When Hf substituting for In (Hf_In) in bixbyite indium oxide (indium site of C2 point symmetry, charge q = +1, scattering from mobile carriers omitted) is calculated with HSE06 (partly with r²SCAN force constants) + T-matrix and Boltzmann transport (remark: the same calculation in r2SCAN missed its lab check on dopants that give free carriers; the defect's scattering is probably a little low), the threshold defect concentration (lowering the lattice thermal conductivity at 300 K by 10%) is 3e+20 cm⁻³.

We ran B3LYP-D4/C-PCM with no outer waters on the aqueous [La(H2O)9]³⁺ ion (tricapped trigonal prismatic, singlet) and found that its O-H bond length of the most positive H is 0.970 Å, its zero-point energy is 554.2 kJ/mol and its coordination number of La is 9.

We ran DFT-PBEsol on layered hexagonal (held flat) ZnO with Cd on 25% of the cation sites (stress-free, one quasi-random Zn36Cd12O48 cell) (remark: the same calculation in HSE06 missed its lab check) and found that its theoretical band gap (counting any defect levels) is 0.48 eV.

When the reaction SiH2* → SiH* + H* (decomposition of an adsorbed fragment; the group's H moves to a surface Si atom that is bonded to its site) bridging neighbouring atoms of two dimers in one row (Si and Si) on otherwise clean Si(001)-2×1 with one P atom in the nearest like top site not bonded to the site (2.36 nm² supercell) is calculated with RPBE//r²SCAN+rVV10 (remark: not checked against measurements), the reaction energy (to the product, at the best site found) is -0.42 eV.

We ran transition-state theory on optB88-vdW//r²SCAN+rVV10 on 1-octanethiol adsorbed on clean Ru(0001) (surface cell area 1.57 nm²) (remark: not checked against measurements; crowded by its periodic images) and found that its Arrhenius activation energy of molecular desorption (250 °C) is 2.27 eV, its log10 of the rate constant of molecular desorption in s⁻¹ (150 °C) is -6.8, its log10 of the rate constant of molecular desorption in s⁻¹ (250 °C) is -1.6, its log10 of the rate constant of molecular desorption in s⁻¹ (350 °C) is 1.9 and its log10 of the rate constant of molecular desorption in s⁻¹ (450 °C) is 4.4.

When a free pair of neutral magnesium and manganese atoms (lowest potential curve found, separated-atom asymptote set to zero) is calculated with scalar-relativistic LDA (remark: not checked against measurements), the interaction energy (0.15 Å apart) is 10300.1 eV, the interaction energy (0.2 Å apart) is 5866.5 eV, the interaction energy (0.25 Å apart) is 3697.8 eV, the interaction energy (0.3 Å apart) is 2511.9 eV, the interaction energy (0.35 Å apart) is 1705.2 eV and the interaction energy (0.4 Å apart) is 1178.1 eV.

When the reaction GeH4(g) → GeH3* + H* (dissociative adsorption) at the two atoms of one dimer (bare Ge and bare Ge) on hydrogen-passivated (2×1) reconstruction of the silicon (001) surface, outside the reaction site (2.36 nm² supercell) is calculated with transition-state theory on RPBE//r²SCAN+rVV10 (remark: r2SCAN+rVV10 missed its lab check on barriers), the log10 of the rate of crossing the barrier in s⁻¹ (from the gas at 1 Torr, per free site, 400 °C) is -2.4, the log10 of the rate of crossing the barrier in s⁻¹ (from the gas at 1 Torr, per free site, 600 °C) is -1.1, the log10 of the rate of crossing the barrier in s⁻¹ (from the gas at 1 Torr, per free site, 800 °C) is -0.2 and the log10 of the rate of crossing the barrier in s⁻¹ (from the gas at 1 Torr, per free site, 1000 °C) is 0.4.

We ran r²SCAN+rVV10 on rev-vdW-DF2 geometries on an ordered monolayer of the thiol C11H22S (R-SH → RS* + H*, R = undec-10-enyl, H* on a surface anion) on clean monoclinic HfO2(-111) (surface density 4.58 molecules per nm², 2 in each cell) (remark: not checked against measurements; protons moved, so the layer isn't quite the equation's product) and found that its reaction energy per molecule (from the uncoated surface and the gas, negative if favourable) is -2.11 eV.